Computed values

compound & space group & case & method & remark & result \\
\hline
tetragonal ordered GaAs$_{0.8}$Sb$_{0.2}$ & I$\bar{4}$m2, #119 & - & DFT (PBEsol) & - & formation energy -0.26 eV/atom \\
orthorhombic Ga$_{3}$P$_{2}$As & Imm2, #44 & - & MS0 & - & volume 21.2 Å³/atom \\
triclinic ordered Sn$_{0.25}$Ge$_{0.75}$S$_{2}$ & P1, #1 & - & DD-PBE0 & - & theoretical band gap 3.24 eV \\
orthorhombic PdB & Cmcm, #63 & - & r2SCAN meta-GGA & without LO-TO splitting & highest zone-center phonon frequency 907 cm-1 \\
HfW3 & P4/mmm & on the lattice of HfNb3 & DFT (PBEsol) & - & resistivity times mean free path, ρλ (in the basal plane) 6.734 10⁻¹⁶ Ω m²; resistivity times mean free path, ρλ (along c) 7.564 10⁻¹⁶ Ω m² \\
monoclinic ordered SrHf$_{0.5}$Zr$_{0.5}$O$_{3}$ & Pm, #6 & - & SevenNet-0 (machine-learned potential) & - & formation energy -3.24 eV/atom \\
Li2LaInTe4 & P2/m & - & PET-MAD-S 1.6 (machine-learned potential) & - & formation energy -1.12 eV/atom \\
In2AlNAs2 & I-4m2 & +1% biaxial strain in the (001) plane & r2SCAN+rVV10 & - & energy relative to the unstrained cell 1.391 meV/atom; mean in-plane stress, positive in tension 1.065 GPa \\